Computed values

[r2SCAN] amorphous InGaZnO4, Ga atom (neighbours O at 1.78, 1.81 and 1.90 Å; nearest metal Zn at 2.77 Å; 1.73 Å from the defect) with the most spin in its sphere at an O vacancy (charge +1; the missing O was bonded to 2 Ga and 1 Zn; nearest metals Ga at 1.7 Å, Ga at 1.8 Å, Zn at 2.0 Å, In at 3.7 Å and Zn at 3.8 Å) (remark: a learned potential made the glass; this form is never the stable one in HSE06): spin-up minus spin-down s-electron count in the atomic PAW sphere = 0.057 electrons, p-orbital spin population in the atom's PAW sphere = 0.078 electrons, n_d↑ − n_d↓ in the atom's PAW sphere = 0.009 electrons
[r2SCAN] amorphous phase of In-Ga-Zn-O with 1:3:2 cation stoichiometry, Zn atom (neighbours O at 1.96, 1.96, 1.98 and 2.10 Å; H at 1.79 Å; nearest metal Zn at 2.96 Å; 1.79 Å from the defect) at interstitial H (charge 0; as H on metal; nearest metals Zn at 1.8 Å, Ga at 1.9 Å, Ga at 2.8 Å, Ga at 2.8 Å and Zn at 3.1 Å) (remark: a learned potential made the glass; this form is never the stable one in HSE06): spin-up minus spin-down s-electron count in the atomic PAW sphere = -0.011 electrons, p-orbital spin population in the atom's PAW sphere = -0.003 electrons, n_d↑ − n_d↓ in the atom's PAW sphere = 0.067 electrons
[LAK on r2SCAN geometries] a-InGaO (In:Ga = 1:1), O atom (neighbours Ga at 1.94 Å (which has 4 O), Ga at 2.04 Å (5 O), In at 2.05 Å (3 O); 3.24 Å from the defect) at an O vacancy holding one H (charge 0; as H on metal; the missing O was bonded to 3 Ga; nearest metals Ga at 1.8 Å, In at 2.0 Å, Ga at 2.7 Å, Ga at 3.3 Å and Ga at 3.4 Å) (remark: a learned potential made the glass; this form is never the stable one in HSE06): spin-up minus spin-down s-electron count in the atomic PAW sphere = 0.002 electrons, p-orbital spin population in the atom's PAW sphere = 0.050 electrons
[LAK on r2SCAN geometries] a-GaZnO (Ga:Zn = 1:1), O atom (neighbours Ga at 1.80 Å (which has 4 O), Ga at 1.81 Å (3 O); 3.43 Å from the defect) at an O vacancy holding one H (charge 0; as H on metal; the missing O was bonded to 1 Ga and 3 Zn; nearest metals Zn at 1.7 Å, Zn at 2.0 Å, Ga at 2.2 Å, Zn at 2.7 Å and Ga at 3.3 Å) (remark: a learned potential made the glass; this form is never the stable one in HSE06): spin-up minus spin-down s-electron count in the atomic PAW sphere = 0.004 electrons, p-orbital spin population in the atom's PAW sphere = 0.100 electrons
[LAK on r2SCAN geometries] a-InZnO (In:Zn = 5:1), O atom (neighbours Zn at 1.98 Å (which has 5 O), Zn at 2.07 Å (4 O), Zn at 2.09 Å (5 O), In at 2.20 Å (5 O); 2.34 Å from the defect) with the most spin in its sphere at an O vacancy holding two H (charge +1; as two H on metals; the missing O was bonded to 3 In; nearest metals In at 2.1 Å, In at 2.1 Å, In at 2.2 Å, Zn at 3.3 Å and Zn at 3.4 Å) (remark: a learned potential made the glass; the structure isn't a minimum in HSE06; this form is never the stable one in HSE06): spin-up minus spin-down s-electron count in the atomic PAW sphere = 0.007 electrons, p-orbital spin population in the atom's PAW sphere = 0.227 electrons
[r2SCAN] a-GaZnO (Ga:Zn = 5:1), O atom (neighbours Ga at 1.86 Å (which has 3 O), Ga at 1.87 Å (4 O), Zn at 2.05 Å (4 O); 2.74 Å from the defect) at an O vacancy (charge +1; the missing O was bonded to 3 Ga; nearest metals Ga at 1.5 Å, Ga at 1.9 Å, Ga at 2.2 Å, Ga at 3.2 Å and Ga at 3.6 Å) (remark: a learned potential made the glass; this form is never the stable one in HSE06): spin-up minus spin-down s-electron count in the atomic PAW sphere = 0.008 electrons, p-orbital spin population in the atom's PAW sphere = 0.082 electrons
[r2SCAN] amorphous In-Ga oxide (In:Ga = 1:2), Ga atom (neighbours O at 1.80, 1.90, 1.96 and 2.24 Å; nearest metal Ga at 2.68 Å; 1.64 Å from the defect) with the most spin in its sphere at an O vacancy (charge +1; the missing O was bonded to 3 Ga; nearest metals Ga at 1.6 Å, Ga at 1.9 Å, Ga at 2.2 Å, In at 3.2 Å and Ga at 3.7 Å) (remark: a learned potential made the glass; this form is never the stable one in HSE06): spin-up minus spin-down s-electron count in the atomic PAW sphere = 0.077 electrons, p-orbital spin population in the atom's PAW sphere = 0.084 electrons, n_d↑ − n_d↓ in the atom's PAW sphere = 0.012 electrons
[r2SCAN] amorphous phase of In-Ga-Zn-O with 4:1:1 cation stoichiometry, O atom (neighbours Zn at 1.96 Å (which has 4 O), Zn at 2.10 Å (5 O), In at 2.12 Å (4 O), In at 2.22 Å (6 O); 3.19 Å from the defect) at an O vacancy (charge +1; the missing O was bonded to 3 In and 1 Zn; nearest metals In at 2.0 Å, In at 2.3 Å, Zn at 2.4 Å, In at 2.4 Å and Zn at 3.2 Å) (remark: a learned potential made the glass; it may ionize in a larger cell; this form is never the stable one in HSE06): spin-up minus spin-down s-electron count in the atomic PAW sphere = 0.004 electrons, p-orbital spin population in the atom's PAW sphere = 0.039 electrons
[LAK on r2SCAN geometries] amorphous-phase Ga2O3, Ga atom (neighbours O at 1.83 and 1.91 Å; H at 1.56 Å; nearest metal Ga at 2.70 Å; 1.12 Å from the defect) at an O vacancy holding one H (charge 0; as H on metal; the missing O was bonded to 3 Ga; nearest metals Ga at 1.1 Å, Ga at 1.8 Å, Ga at 3.0 Å, Ga at 3.5 Å and Ga at 3.7 Å) (remark: a learned potential made the glass; this form is never the stable one in HSE06): spin-up minus spin-down s-electron count in the atomic PAW sphere = 0.005 electrons, p-orbital spin population in the atom's PAW sphere = 0.104 electrons, n_d↑ − n_d↓ in the atom's PAW sphere = 0.020 electrons
[r2SCAN] a-InZnO (In:Zn = 1:1), Zn atom (neighbours O at 1.95, 1.97, 1.97 and 2.21 Å; H at 1.83 Å; nearest metal Zn at 2.83 Å; 1.83 Å from the defect) at interstitial H (charge 0; as H on metal; nearest metals Zn at 1.8 Å, Zn at 1.8 Å, In at 2.9 Å, In at 3.0 Å and Zn at 3.2 Å) (remark: a learned potential made the glass; the structure isn't a minimum in HSE06; this form is never the stable one in HSE06): spin-up minus spin-down s-electron count in the atomic PAW sphere = -0.009 electrons, p-orbital spin population in the atom's PAW sphere = 0.005 electrons, n_d↑ − n_d↓ in the atom's PAW sphere = 0.053 electrons
[HSE06 on r2SCAN geometries] amorphous phase of In-Ga-Zn-O with 3:1:2 cation stoichiometry, Ga atom (neighbours O at 1.80, 1.85 and 1.87 Å; nearest metal Zn at 2.78 Å; 1.67 Å from the defect) with the most spin in its sphere at an O vacancy (charge +1; the missing O was bonded to 2 In and 1 Ga; nearest metals Ga at 1.7 Å, In at 2.2 Å, In at 2.4 Å, Ga at 3.2 Å and Zn at 3.4 Å) (remark: a learned potential made the glass; it may ionize in a larger cell; this form is never the stable one in HSE06): spin-up minus spin-down s-electron count in the atomic PAW sphere = 0.065 electrons, p-orbital spin population in the atom's PAW sphere = 0.089 electrons, n_d↑ − n_d↓ in the atom's PAW sphere = 0.013 electrons
[LAK on r2SCAN geometries] amorphous phase of In-Ga-Zn-O with 5:1:6 cation stoichiometry, O atom (neighbours Zn at 1.98 Å (which has 5 O), In at 2.19 Å (4 O), In at 2.23 Å (6 O), In at 2.29 Å (5 O); 3.08 Å from the defect) at an O vacancy (charge +1; the missing O was bonded to 2 In and 2 Zn; nearest metals Zn at 2.0 Å, In at 2.0 Å, In at 2.1 Å, Zn at 2.2 Å and Zn at 3.1 Å) (remark: a learned potential made the glass; it may ionize in a larger cell; this form is never the stable one in HSE06): spin-up minus spin-down s-electron count in the atomic PAW sphere = 0.007 electrons, p-orbital spin population in the atom's PAW sphere = 0.067 electrons